{"compound": "WC-type ZrTe", "system": "Pb atom occupying a Zr lattice site, on 1 of 18 sublattice sites", "method": "r2SCAN", "lattice constant a [Å]": 3.831, "lattice constant c [Å]": 3.901, "mean distance from the doped site to its 6 nearest neighbours [Å]": 3.078, "change in volume per atom [%]": 2.210}
{"compound": "MoVSe4", "space_group": "P-3m1", "system": "Ga substituting for V, 1 in 6", "method": "rVV10", "lattice constant a [Å]": 3.386, "lattice constant c [Å]": 25.93, "mean distance from the doped site to its 6 nearest neighbours [Å]": 2.661, "change in volume per atom [%]": 1.244}
{"compound": "LiNbO3-type MgTiO₃", "system": "Ir atom occupying a Ti lattice site, dopant: Ir, 25%", "method": "HSE06", "lattice constant a [Å]": 5.071, "lattice constant c [Å]": 13.68, "mean distance from the doped site to its 3 nearest neighbours [Å]": 1.969, "change in volume per atom [%]": 0.287}
{"compound": "Ca₂AgIn₈", "space_group": "P4/mmm", "system": "Si atom occupying an In lattice site (site 2 of 3), on 1 of 32 sublattice sites", "method": "r2SCAN", "lattice constant a [Å]": 4.778, "lattice constant c [Å]": 12.11, "mean distance from the doped site to its 12 nearest neighbours [Å]": 3.268, "change in volume per atom [%]": -0.743}